First-principles data

We ran PBEsol+DMFT on Ti2CrN3 (I4/mmm) and found that its largest screened d-shell local moment in the paramagnetic phase is 1.799 μ_B and its maximum short-time (τ = 0) d-shell moment is 2.392 μ_B.
When MnSi6 (Cmcm) (on the lattice of MnAl6) is calculated with PBEsol+DMFT, the largest screened d-shell local moment in the paramagnetic phase is 0.959 μ_B, the maximum short-time (τ = 0) d-shell moment is 2.162 μ_B and the mass enhancement m*/m is 1.580.
When LiMgFeO3 (Imm2) is calculated with PBEsol+DMFT, the largest screened d-shell local moment in the paramagnetic phase is 4.702 μ_B and the maximum short-time (τ = 0) d-shell moment is 4.729 μ_B.
We ran PBEsol+DMFT on Co4Ni4N (I4/mmm) ([001] axis strained uniaxially by +1.2%) and found that its largest screened d-shell local moment in the paramagnetic phase is 0.758 μ_B, its maximum short-time (τ = 0) d-shell moment is 1.597 μ_B and its mass enhancement m*/m is 2.438.
When Fe2PtAu3Ir2 (Pmmm) is calculated with PBEsol+DMFT, the largest screened d-shell local moment in the paramagnetic phase is 2.780 μ_B and the maximum short-time (τ = 0) d-shell moment is 2.943 μ_B.
We ran PBEsol+DMFT on FeCoGa (P63/mmc) and found that its largest screened d-shell local moment in the paramagnetic phase is 2.056 μ_B and its maximum short-time (τ = 0) d-shell moment is 2.443 μ_B.
When MoWCoAl6 (P2) is calculated with PBEsol+DMFT, the largest screened d-shell local moment in the paramagnetic phase is 0.182 μ_B, the maximum short-time (τ = 0) d-shell moment is 1.747 μ_B and the mass enhancement m*/m is 1.158.
We ran PBEsol+DMFT on NbMo2O6 (P42/mnm) and found that its largest screened d-shell local moment in the paramagnetic phase is 0.355 μ_B, its maximum short-time (τ = 0) d-shell moment is 1.677 μ_B and its mass enhancement m*/m is 1.515.
We ran PBEsol+DMFT on Gd2Mn2O7 (C2/m) (ε = -3.6% along [100], all other strain components zero) and found that its largest screened d-shell local moment in the paramagnetic phase is 2.760 μ_B and its maximum short-time (τ = 0) d-shell moment is 3.055 μ_B.
When VGe2 (P6222) (biaxial ε_∥ = +1.2%, (11-20) plane) is calculated with PBEsol+DMFT, the largest screened d-shell local moment in the paramagnetic phase is 0.337 μ_B, the maximum short-time (τ = 0) d-shell moment is 1.926 μ_B and the mass enhancement m*/m is 1.322.
We ran PBEsol+DMFT on Y5Mo2O12 (C2/m) ([100] axis strained uniaxially by +3%) and found that its largest screened d-shell local moment in the paramagnetic phase is 0.342 μ_B and its maximum short-time (τ = 0) d-shell moment is 1.572 μ_B.
When Mn2Ti3GaS8 (R-3m) is calculated with PBEsol+DMFT (remark: not the ground state), the largest screened d-shell local moment in the paramagnetic phase is 4.275 μ_B and the maximum short-time (τ = 0) d-shell moment is 4.346 μ_B.
We ran PBEsol+DMFT on RhIn2 (I4/mcm) and found that its largest screened d-shell local moment in the paramagnetic phase is 0.046 μ_B, its maximum short-time (τ = 0) d-shell moment is 1.143 μ_B and its mass enhancement m*/m is 1.055.
When Pt3NiTe8 (R-3m) is calculated with PBEsol+DMFT, the largest screened d-shell local moment in the paramagnetic phase is 0.101 μ_B, the maximum short-time (τ = 0) d-shell moment is 1.024 μ_B and the mass enhancement m*/m is 1.060.
We ran PBEsol+DMFT on NbS2 (Pa-3) and found that its largest screened d-shell local moment in the paramagnetic phase is 0.538 μ_B, its maximum short-time (τ = 0) d-shell moment is 1.740 μ_B and its mass enhancement m*/m is 1.444.
We ran PBEsol+DMFT on VS2 (P63mc) and found that its largest screened d-shell local moment in the paramagnetic phase is 0.374 μ_B, its maximum short-time (τ = 0) d-shell moment is 1.820 μ_B and its mass enhancement m*/m is 1.374.
When Cs2FeF5 (P4/mmm) (fixed Rb2FeF5 cell) is calculated with PBEsol+DMFT, the largest screened d-shell local moment in the paramagnetic phase is 4.792 μ_B and the maximum short-time (τ = 0) d-shell moment is 4.811 μ_B.
When Rb2PdH6 (Fm-3m) is calculated with PBEsol+DMFT, the largest screened d-shell local moment in the paramagnetic phase is 0.027 μ_B and the maximum short-time (τ = 0) d-shell moment is 0.834 μ_B.
We ran PBEsol+DMFT on Na3Mn2BiO6 (C2) (+2.25% biaxial strain in the (001) plane, other dimensions held) and found that its largest screened d-shell local moment in the paramagnetic phase is 3.924 μ_B and its maximum short-time (τ = 0) d-shell moment is 3.996 μ_B.
We ran PBEsol+DMFT on RuCu3Al5 (I-4m2) ([100] axis strained uniaxially by -2.4%) and found that its largest screened d-shell local moment in the paramagnetic phase is 0.235 μ_B, its maximum short-time (τ = 0) d-shell moment is 1.514 μ_B and its mass enhancement m*/m is 1.145.
When MgV2O6 (P-31m) is calculated with PBEsol+DMFT, the largest screened d-shell local moment in the paramagnetic phase is 0.013 μ_B and the maximum short-time (τ = 0) d-shell moment is 1.445 μ_B.
When rutile VO2 (P42/mnm) (+4.5% shear strain between [001] and [100]) is calculated with PBEsol+DMFT, the largest screened d-shell local moment in the paramagnetic phase is 0.646 μ_B, the maximum short-time (τ = 0) d-shell moment is 1.574 μ_B and the mass enhancement m*/m is 2.018.
When Mn2IrO4 (Imma) (Imma ordered phase, 46% dissimilar pairs) is calculated with PBEsol+DMFT (remark: not the ground state), the largest screened d-shell local moment in the paramagnetic phase is 4.794 μ_B and the maximum short-time (τ = 0) d-shell moment is 4.815 μ_B.
We ran PBEsol+DMFT on L12 Ni3Sn (Pm-3m) (+1% biaxial strain parallel to (001), zero out-of-plane strain) and found that its largest screened d-shell local moment in the paramagnetic phase is 0.103 μ_B, its maximum short-time (τ = 0) d-shell moment is 0.993 μ_B and its mass enhancement m*/m is 1.645.